Calculated properties

Task: estimate the PBEsol interface lineup with HSE06 oxide band edges result for TiC/HfO2(2.2 nm)/SiO2(0.4 nm) (cap plane: 1 La, O-plane vacancies: 3, contact-plane vacancies: 4, 2nd plane: 1 N + 2 O).
Answer: effective work function 4.65 eV

Task: estimate the PBEsol interface lineup with HSE06 oxide band edges result for the ZrN/HfO2 (1.8 nm)/SiO2 (0.7 nm) stack with 1 Zr in the cap plane, 3 vacancies in the oxygen plane and 4 vacancies in the contact plane.
Answer: effective work function 4.13 eV

Task: estimate the PBEsol interface line-up with HSE06 oxide band edges result for WC on 2.6 nm HfO2 and 0.4 nm SiO2, cap plane with 1 Y, oxygen plane with 2 N.
Answer: effective work function 4.49 eV

Q: What does PBEsol interface line-up with HSE06 oxide band edges give for the TiN electrode on 2.75-nm-thick HfO2 and 0.4-nm-thick SiO2 with 2 scandium atom(s) in the capping plane, 3 oxygen-plane and 4 contact-plane sites unoccupied, and 1 oxygen atom(s) in the second plane?
A: The effective work function is 4.80 eV.

Q: What does PBEsol interface line-up with HSE06 oxide band edges give for the MoC/HfO2 (2.3 nm)/SiO2 (0.4 nm) stack with 1 Sc in the cap plane, 3 N in the O plane and 2 Re in the contact plane?
A: The effective work function is 4.65 eV.

Task: estimate the PBEsol interface lineup with HSE06 oxide band edges result for a dielectric stack of 1.2 nm HfO2 over 0.4 nm SiO2 topped with TaC and containing 1 capping-plane tantalum and 3 oxygen-plane carbon atoms.
Answer: effective work function 4.43 eV

Q: What does PBEsol interface line-up with HSE06 oxide band edges give for HfN/HfO2 (2.1 nm)/SiO2 (0.5 nm) with 2 C and 1 N in the oxygen plane and 3 C and 1 vacant site(s) in the second plane?
A: The effective work function is 4.08 eV.